DFT (PBEsol) predicts that Ta4VC5 (Immm) has a lattice parameter a of 3.109 Å, a b-axis lattice constant of 4.396 Å, a cell parameter along the c axis of 15.50 Å, a density of 13.08 g/cm³, an average distance from each atom to its closest neighbor of 2.175 Å and a minimum nearest-neighbour distance of 2.149 Å.

DFT (PBEsol) gives a nanosheet of WTe$_{2}$ a lattice parameter a of 3.487 Å, an average distance from each atom to its closest neighbor of 2.708 Å, a thickness t measured between outermost atomic centres of 3.622 Å and an average distance between W and its 6 nearest neighbours of 2.708 Å.

DFT (PBEsol) gives ordered Hf$_{0.5}$Zr$_{0.25}$Ti$_{0.25}$O$_{2}$ (Pm) a lattice parameter a of 5.331 Å, a b-axis lattice constant of 3.399 Å and a cell parameter along the c axis of 7.578 Å.

DFT (PBEsol) predicts that La$_{2}$ScAlO$_{6}$ (R-3) has a lattice parameter a of 5.556 Å, a cell parameter along the c axis of 13.36 Å, a density of 6.215 g/cm³, an average distance from each atom to its closest neighbor of 2.026 Å and a minimum nearest-neighbour distance of 1.913 Å.

DFT (PBEsol) predicts that a nanosheet of Bi$_{2}$InSbTe$_{6}$ has a lattice parameter a of 4.291 Å, a b-axis lattice constant of 7.371 Å and a thickness t measured between outermost atomic centres of 7.403 Å.

DFT (r2SCAN) gives Ta5NbN6 (Pm) a lattice parameter a of 5.208 Å, a b-axis lattice constant of 2.909 Å and a cell parameter along the c axis of 9.020 Å.

DFT (PBEsol) predicts that LiCoPO$_{4}$ (I-4) has a lattice parameter a of 4.750 Å and a cell parameter along the c axis of 7.321 Å.

DFT (r2SCAN) gives AgInSn (P3m1) a lattice parameter a of 3.534 Å, a cell parameter along the c axis of 6.518 Å, a density of 8.043 g/cm³, an average distance from each atom to its closest neighbor of 2.890 Å and a minimum nearest-neighbour distance of 2.884 Å.